Simulation summary

When Nb3Ag (P4/mmm) is calculated with r²SCAN+rVV10, the formation energy is 0.17 eV per atom.
When B4As3P (#121) is calculated with DFT (r2SCAN), the formation energy is -0.19 eV per atom.
When orthorhombic gadolinium nickelate is calculated with DFT (r2SCAN), the formation energy is -2.46 eV per atom.
We ran r²SCAN+rVV10 on GeTeSe (#24) and found that its formation energy is -0.15 eV per atom.